Simulation summary

## SnCdSSe, sheet, -1.6% biaxial strain in its plane
PET-OMat-S (machine-learned potential) results
minimum optical phonon frequency ω_min at the Γ point (imaginary modes negative): 63.02 cm-1